First-principles data

K2BaMo2O8 (R-3m), +2% uniaxial strain along [1-100], other dimensions held; MACE-MPA-0+D3(BJ) (machine-learned potential); elastic strain energy: 0.947 meV/atom; tension-positive uniaxial stress: 0.814 GPa
GeSi2 (I-4m2), -3% biaxial strain in the (001) plane, other dimensions held; DFT (r2SCAN); elastic strain energy: 27.09 meV/atom; average in-plane stress (tensile positive): -7.283 GPa
Bi4SOSe2Cl4 (Cm), +3% uniaxial strain along [001]; r2SCAN+D3(BJ); elastic strain energy: 1.516 meV/atom; tension-positive uniaxial stress: 0.615 GPa
Al (Fm-3m), +1.12% shear strain between [001] and [110]; EAM (force field); elastic strain energy: 0.206 meV/atom; shear stress: 0.355 GPa
SrZrSO6 (P312), +2.4% shear strain between [11-20] and [0001]; PET-OMat-S (machine-learned potential); elastic strain energy: 0.874 meV/atom; shear stress: 0.882 GPa
Cs2SeI4 (I4/mmm), +3% biaxial strain in the (001) plane, other dimensions held; PET-OMAD-S+D3(BJ) (machine-learned potential); elastic strain energy: 5.874 meV/atom; average in-plane stress (tensile positive): 0.624 GPa
MoSTe (Cm), +3% uniaxial strain along [010]; PET-OMat-S+D3(BJ) (machine-learned potential); elastic strain energy: 8.501 meV/atom; tension-positive uniaxial stress: 4.141 GPa
Al2BAs3 (I-4m2), -0.75% biaxial strain in the (001) plane; PET-OMAD-S+D3(BJ) (machine-learned potential); elastic strain energy: 0.913 meV/atom; average in-plane stress (tensile positive): -1.038 GPa